CrF2 in #14, (010)-oriented surface, 11.6 Å film by GGA-PBEsol => net magnetic moment μ 1.33 μ_B/atom
K4AgAuSb2 in C2/m by PBEsol+D3 => harmonic mean of the directional hole effective masses 1.127 m_e
SrHfZn3CdSb4 in #6 by GGA-PBEsol => density of states N(E) averaged over approximately EF ± 0.4 eV 0.359 states/eV per atom
Co4NiSi10 in #12, platinum substituting for cobalt (site 2 of 2), 25% Pt by GGA-PBE => lattice parameter a 12.74 Å, lattice constant b 3.828 Å, lattice constant c 9.471 Å, ⟨d⟩ from the doped site to its 8 NNs 2.492 Å, relative change in mean atomic volume 5.237 %
ZrSnSe4 in #10, antimony substituting for selenium (next to 2 Sn and 1 Zr), 1 in 16 by PBE+D3(BJ) => lattice parameter a 5.824 Å, lattice constant b 3.790 Å, lattice constant c 6.897 Å, ⟨d⟩ from the doped site to its 3 NNs 3.002 Å, relative change in mean atomic volume 0.819 %
Mg3ZnTeSe3 in #74 by optB88-vdW (remark: doubtful: it includes the strain energy of another functional's geometry) => excess enthalpy over a mechanical mixture of Cmmm Mg3ZnTe4 and Cmmm Mg3ZnSe4 25.27 meV atom⁻¹
Y3ScIn2N6 in #47 by MACE-MPA-0 (machine-learned potential) => polycrystalline transverse sound velocity 4.047 km/s, Debye temperature from elastic constants 557.0 K
CsBiF6, (11-20)-oriented slab, about 8 Å thick by WC => E_vac − E_CBM 6.70 eV